Computed values

1. Pb2Sn2Se2STe in Cm, #8: r2SCAN+rVV10 energy of mixing ΔE_mix (reference states: Pb2Sn2S3Te and Pb2Sn2Se3Te, both in space group Cm) 3.222 meV/atom